First-principles data

When L10 CoPt (ε_[110] = -2.4%, uniaxial) is calculated with PBEsol+DMFT, the highest long-lived on-site d-electron moment in the paramagnetic (PM) phase is 1.440 Bohr magnetons, the maximum instantaneous local moment of a d shell is 1.860 Bohr magnetons and the quasiparticle mass renormalisation is 3.388.

When Ta2VCo in No. 71 is calculated with PBEsol+DMFT, the highest long-lived on-site d-electron moment in the paramagnetic (PM) phase is 0.386 Bohr magnetons, the maximum instantaneous local moment of a d shell is 1.803 Bohr magnetons and the quasiparticle mass renormalisation is 1.428.

We ran PBEsol+DMFT on VHf2S3Se3 in No. 156 and found that its highest long-lived on-site d-electron moment in the paramagnetic (PM) phase is 1.000 Bohr magnetons, its maximum instantaneous local moment of a d shell is 2.001 Bohr magnetons and its quasiparticle mass renormalisation is 1.971.

When NbVO5 in Ama2 (+3.6% biaxial strain in the (001) plane) is calculated with PBEsol+DMFT, the highest long-lived on-site d-electron moment in the paramagnetic (PM) phase is 0.031 Bohr magnetons and the maximum instantaneous local moment of a d shell is 1.382 Bohr magnetons.

When MoPt2Au2 in No. 164 (ε_[1-100] = -1%, uniaxial) is calculated with PBEsol+DMFT, the highest long-lived on-site d-electron moment in the paramagnetic (PM) phase is 0.193 Bohr magnetons, the maximum instantaneous local moment of a d shell is 1.780 Bohr magnetons and the quasiparticle mass renormalisation is 1.067.

When TiN (biaxially strained by +1% in the (111) plane) is calculated with PBEsol+DMFT, the highest long-lived on-site d-electron moment in the paramagnetic (PM) phase is 0.066 Bohr magnetons, the maximum instantaneous local moment of a d shell is 1.426 Bohr magnetons and the quasiparticle mass renormalisation is 1.194.

We ran PBEsol+DMFT on TaVTi4Ga2 in I4/mmm (-1% biaxial strain in the (001) plane) and found that its highest long-lived on-site d-electron moment in the paramagnetic (PM) phase is 1.255 Bohr magnetons, its maximum instantaneous local moment of a d shell is 2.197 Bohr magnetons and its quasiparticle mass renormalisation is 1.639.

We ran PBEsol+DMFT on Ti3VCN in No. 44 and found that its highest long-lived on-site d-electron moment in the paramagnetic (PM) phase is 0.262 Bohr magnetons, its maximum instantaneous local moment of a d shell is 1.858 Bohr magnetons and its quasiparticle mass renormalisation is 1.278.

We ran PBEsol+DMFT on CrP2 in P63/mmc and found that its highest long-lived on-site d-electron moment in the paramagnetic (PM) phase is 0.067 Bohr magnetons and its maximum instantaneous local moment of a d shell is 1.910 Bohr magnetons.

We ran PBEsol+DMFT on Mg2TiSn in P4/mmm and found that its highest long-lived on-site d-electron moment in the paramagnetic (PM) phase is 0.678 Bohr magnetons, its maximum instantaneous local moment of a d shell is 1.883 Bohr magnetons and its quasiparticle mass renormalisation is 1.603.

We ran PBEsol+DMFT on CaRuSn in No. 129 and found that its highest long-lived on-site d-electron moment in the paramagnetic (PM) phase is 0.042 Bohr magnetons, its maximum instantaneous local moment of a d shell is 1.412 Bohr magnetons and its quasiparticle mass renormalisation is 1.117.

When Hf2Zr2TiCrN6 in No. 5 is calculated with PBEsol+DMFT (remark: not the ground state), the highest long-lived on-site d-electron moment in the paramagnetic (PM) phase is 2.508 Bohr magnetons and the maximum instantaneous local moment of a d shell is 2.789 Bohr magnetons.